First-principles data

[LDA] TiCoSi (P4/nmm), neutral Co-on-Si antisite, 24-atom cell: electronic density of states near the Fermi level (within about 0.4 eV) = 0.856 states/eV per atom
[r2SCAN] AlMg2Zn3 (R-3m), neutral Mg vacancy defect, 24-atom cell: electronic density of states near the Fermi level (within about 0.4 eV) = 0.298 states/eV per atom
[r2SCAN+D3(BJ)-ATM] KAsF6 (R-3m), (11-20) surface, 15.0 Å film: E_surf = 0.18 J/m2
[r2SCAN] O8SeSrV2 (C2/m): optical transition energy (median) = 5.814 eV